Computed values

formula; space group; method; result
Ag3AuSeS; I2_13, no. 199; DFT (r2SCAN); bulk modulus B 60 GPa
K2LiIrH6; P-3m1, no. 164; DFT (r2SCAN); "ΔE_hull 0.0 meV/atom; atomisation energy per atom 2.97 eV/atom; crystallographic density D_x 3.37 g/cm^3; ΔE_f with SOC -0.530 eV/atom"
AuSn3; I-42m, no. 121; DFT (r2SCAN); "σ_abs/V for a small spherical nanoparticle in water at λ = 400–700 nm 6.8 μm²/μm³; σ_abs/V for a small spherical nanoparticle in water at λ = 700–1350 nm 1.7 μm²/μm³"
Mn3PdPt12; P4/mmm, no. 123; DFT (r2SCAN); Mn spin moment magnitude (with SOC) 4.06 μ_B
Ca2Pt4P3; I-4m2, no. 119; DFT (r2SCAN); "position of the reflectivity dip 460 nm; reflectance at the dip 36 %"
SrAu6Sn2; P4/mmm, no. 123; DFT (r2SCAN); "intensity reflection coefficient at 450 nm 65 %; intensity reflection coefficient at 550 nm 66 %; intensity reflection coefficient at 633 nm 57 %; intensity reflection coefficient at 650 nm 56 %"
C16H17ClN4OS; P-1, no. 2; r²SCAN+rVV10; "electric field gradient V_zz at O -15.4 ×10²¹ V/m²; O quadrupolar asymmetry parameter η_Q 0.04; magnitude of C_Q(O) 9.55 MHz; highest pure quadrupole resonance frequency of oxygen 2.86 MHz; electric field gradient V_zz at S -23.3 ×10²¹ V/m²; S quadrupolar asymmetry parameter η_Q 0.80"
ordered RbGa0.5Al0.5S2; Fddd, no. 70; r²SCAN+rVV10 shifted to the HSE06 gap; "direct absorption onset at α = 1 μm⁻¹ 4.62 eV; theoretical absorption onset relative to the band gap 0.48 eV; direct absorption onset at α = 10 μm⁻¹ 5.05 eV; α at 589 nm (direct transitions only) 0.00 per μm; limiting efficiency of a 0.5-micrometre-thick solar cell based on the direct absorption spectrum 0.0 %"
HfTiCSe; P-3m1, no. 164; DFT (r2SCAN); "unscreened plasma frequency 2.57 eV; r.m.s. Fermi speed 4.59 ×10⁵ m/s; interconnect figure of merit ρλ 37.1 ×10⁻¹⁶ Ω m²; lowest Drude plasma frequency 1.99 eV; ω_p,max 2.81 eV; best-axis ρλ 30.9 ×10⁻¹⁶ Ω m²"
NbCoRhCu; F-43m, no. 216; DFT (r2SCAN); "intensity reflection coefficient at 450 nm 59 %; intensity reflection coefficient at 550 nm 55 %; intensity reflection coefficient at 633 nm 57 %; intensity reflection coefficient at 650 nm 57 %"
Zr3Fe7Co2; R-3m; r²SCAN+SOC; "Co orbital moment for magnetization along the c axis 0.097 μ_B; μ_orb of Co (spins ∥ a) 0.087 μ_B"
BaSnS2; Pmn2_1, no. 31; r²SCAN+rVV10; "⟨q_Bader⟩(Ba) 1.45 e; ⟨q_Bader⟩(Sn) 0.97 e; ⟨q_Bader⟩(S) -1.21 e"
CsEu(CO3)2; C2/c, no. 15; DFT (r2SCAN); saturation magnetization 0.47 T
LaRhBi; Pnma; DFT (r2SCAN); theoretical E_g^SOC 0.00 eV
Ta2Co5AlB2; P4/mbm, no. 127; DFT (r2SCAN); "magnitude of C_Q(Al) 1.64 MHz; highest pure quadrupole resonance frequency of aluminum 0.492 MHz; electric field gradient V_zz at B -0.08 ×10²¹ V/m²; B quadrupolar asymmetry parameter η_Q 0.13; magnitude of C_Q(B) 0.078 MHz; highest pure quadrupole resonance frequency of boron 0.039 MHz"
Hf2MoIr; P4/mmm, no. 123; DFT (r2SCAN); "⟨q_Bader⟩(Hf) 1.42 e; ⟨q_Bader⟩(Mo) -1.03 e; ⟨q_Bader⟩(Ir) -1.81 e"